Mg2ZrZn6 (P6/mmm, No. 191); DFT-r2SCAN; Zr 4d partial density of states at the Fermi level per eV per Zr atom 1.89; Zn 3d partial density of states at the Fermi level per eV per Zn atom 0.013
Mg4Ag15Sn (P4/mmm, No. 123); DFT-r2SCAN; Ag 4d partial density of states at the Fermi level per eV per Ag atom 0.046; Sn 5s partial density of states at the Fermi level per eV per Sn atom 0.078; Sn 5p partial density of states at the Fermi level per eV per Sn atom 0.78
Sc4NiRh2Ag (R-3m); DFT-r2SCAN; Sc 3d partial density of states at the Fermi level per eV per Sc atom 0.50; Ni 3d partial density of states at the Fermi level per eV per Ni atom 0.41; Rh 4d partial density of states at the Fermi level per eV per Rh atom 0.39; Ag 4d partial density of states at the Fermi level per eV per Ag atom 0.079
BaPtP (P21/c, No. 14); r2SCAN+rVV10; Ba 5d partial density of states at the Fermi level per eV per Ba atom 0.034; Pt 5d partial density of states at the Fermi level per eV per Pt atom 0.025; P 3p partial density of states at the Fermi level per eV per P atom 0.036
La4Bi2SbSe (P2/m, No. 10); r2SCAN+rVV10; La 5d partial density of states at the Fermi level per eV per La atom 0.45; La 4f partial density of states at the Fermi level per eV per La atom 0.074; Bi 6s partial density of states at the Fermi level per eV per Bi atom 0.001; Bi 6p partial density of states at the Fermi level per eV per Bi atom 0.079; Sb 5s partial density of states at the Fermi level per eV per Sb atom 0.002; Sb 5p partial density of states at the Fermi level per eV per Sb atom 0.071
LiLaTe (P-6m2); r2SCAN+rVV10; La 5d partial density of states at the Fermi level per eV per La atom 0.18; La 4f partial density of states at the Fermi level per eV per La atom 0.040; Te 5s partial density of states at the Fermi level per eV per Te atom 0.003; Te 5p partial density of states at the Fermi level per eV per Te atom 0.008
FeRuAl2 (P2/m, No. 10); DFT-r2SCAN; Fe 3d partial density of states at the Fermi level per eV per Fe atom 0.63; Ru 4d partial density of states at the Fermi level per eV per Ru atom 0.41; Al 3p partial density of states at the Fermi level per eV per Al atom 0.12
MnRu3Ir12 (P4/mmm, No. 123); DFT-r2SCAN; Mn 3d partial density of states at the Fermi level per eV per Mn atom 0.55; Ru 4d partial density of states at the Fermi level per eV per Ru atom 1.13; Ir 5d partial density of states at the Fermi level per eV per Ir atom 0.75